Task: estimate the DFT-HSE06 result for the complex formed by a C-on-Si substitution and an Al-on-Si substitution in α-quartz SiO2 (lowest-energy configuration for each charge state) (remark: the supercell may bias an open shell's anisotropy; not checked against measurements).
Answer: formation energy relative to the unstrained crystal at -1.5% hydrostatic volume strain, charge +1, Fermi energy at the valence band edge -8 meV, formation energy relative to the unstrained crystal at +1.5% hydrostatic volume strain, charge +1, Fermi energy at the valence band edge 14 meV, formation energy at -2% (001) biaxial strain relative to the unstrained crystal, charge state +1, Fermi level at the valence band maximum -25 meV, formation energy at +2% (001) biaxial strain relative to the unstrained crystal, charge state +1, Fermi level at the valence band maximum 35 meV, change in defect formation energy at -1% strain under uniaxial stress along [100] for charge state +1, most favorable orientation, Fermi level at the VBM -40 meV and change in defect formation energy at +1% strain under uniaxial stress along [100] for charge state +1, most favorable orientation, Fermi level at the VBM -12 meV

Q: What does DFT-HSE06 give for a Ga monovacancy in zinc-blende GaSb (lowest-energy configuration for each charge state) (remark: not checked against measurements)?
A: The formation energy relative to the unstrained crystal at -1.5% hydrostatic volume strain, charge -2, Fermi energy at the valence band edge is -123 meV, the formation energy relative to the unstrained crystal at +1.5% hydrostatic volume strain, charge -2, Fermi energy at the valence band edge is 102 meV, the strain-induced change in formation energy of the defect in charge state -2 with the Fermi level at the valence band maximum, most favourable orientation, (001) biaxial strain of -2% is -453 meV, the strain-induced change in formation energy of the defect in charge state -2 with the Fermi level at the valence band maximum, most favourable orientation, (001) biaxial strain of +2% is -200 meV, the change in defect formation energy at -1% strain under uniaxial stress along [110] for charge state -2, most favorable orientation, Fermi level at the VBM is -218 meV and the change in defect formation energy at +1% strain under uniaxial stress along [110] for charge state -2, most favorable orientation, Fermi level at the VBM is -51 meV.

Q: What does DFT-HSE06 give for the complex formed by a Si-on-Ga substitution and a Mn-on-Ga substitution in alpha-GaN (lowest-energy configuration for each charge state) (remark: not checked against measurements)?
A: The formation energy relative to the unstrained crystal at -1.5% hydrostatic volume strain, charge +1, Fermi energy at the valence band edge is -73 meV, the formation energy relative to the unstrained crystal at +1.5% hydrostatic volume strain, charge +1, Fermi energy at the valence band edge is 70 meV, the formation energy at -2% (001) biaxial strain relative to the unstrained crystal, charge state +1, Fermi level at the valence band maximum is -68 meV, the formation energy at +2% (001) biaxial strain relative to the unstrained crystal, charge state +1, Fermi level at the valence band maximum is 139 meV, the change in defect formation energy at -1% strain under uniaxial stress along [100] for charge state +1, most favorable orientation, Fermi level at the VBM is 16 meV and the change in defect formation energy at +1% strain under uniaxial stress along [100] for charge state +1, most favorable orientation, Fermi level at the VBM is 17 meV.

Task: estimate the DFT-HSE06 result for the complex formed by an O-on-N substitution and a C-on-B substitution in BN (F-43m) (lowest-energy configuration for each charge state) (remark: not checked against measurements).
Answer: formation energy relative to the unstrained crystal at -1.5% hydrostatic volume strain, charge +1, Fermi energy at the valence band edge 45 meV, formation energy relative to the unstrained crystal at +1.5% hydrostatic volume strain, charge +1, Fermi energy at the valence band edge -46 meV, strain-induced change in formation energy of the defect in charge state +1 with the Fermi level at the valence band maximum, most favourable orientation, (001) biaxial strain of -2% 185 meV, strain-induced change in formation energy of the defect in charge state +1 with the Fermi level at the valence band maximum, most favourable orientation, (001) biaxial strain of +2% 74 meV, change in defect formation energy at -1% strain under uniaxial stress along [110] for charge state +1, most favorable orientation, Fermi level at the VBM -3 meV and change in defect formation energy at +1% strain under uniaxial stress along [110] for charge state +1, most favorable orientation, Fermi level at the VBM -58 meV

Task: estimate the DFT-HSE06 result for Zr on Al's site next to Zr on Al's site in wurtzite AlN (P63mc) (in its lowest form at each charge) (remark: not checked against measurements).
Answer: formation energy relative to the unstrained crystal at -1.5% hydrostatic volume strain, charge -1, Fermi energy at the valence band edge 375 meV, formation energy relative to the unstrained crystal at +1.5% hydrostatic volume strain, charge -1, Fermi energy at the valence band edge -367 meV, formation energy at -2% (001) biaxial strain relative to the unstrained crystal, charge state -1, Fermi level at the valence band maximum 1356 meV, formation energy at +2% (001) biaxial strain relative to the unstrained crystal, charge state -1, Fermi level at the valence band maximum -1315 meV, change in defect formation energy at -1% strain under uniaxial stress along [100] for charge state -1, most favorable orientation, Fermi level at the VBM 222 meV and change in defect formation energy at +1% strain under uniaxial stress along [100] for charge state -1, most favorable orientation, Fermi level at the VBM -275 meV

Task: estimate the DFT-HSE06 result for a Sc-on-Ge substitution in tetragonal GeO2 (lowest-energy configuration for each charge state) (remark: not checked against measurements).
Answer: formation energy relative to the unstrained crystal at -1.5% hydrostatic volume strain, charge -1, Fermi energy at the valence band edge 212 meV, formation energy relative to the unstrained crystal at +1.5% hydrostatic volume strain, charge -1, Fermi energy at the valence band edge -203 meV, formation energy at -2% (001) biaxial strain relative to the unstrained crystal, charge state -1, Fermi level at the valence band maximum 342 meV, formation energy at +2% (001) biaxial strain relative to the unstrained crystal, charge state -1, Fermi level at the valence band maximum -246 meV, ΔE_f (q = -1, E_F = E_VBM) at -1% strain under uniaxial stress along [100] 46 meV and ΔE_f (q = -1, E_F = E_VBM) at +1% strain under uniaxial stress along [100] -35 meV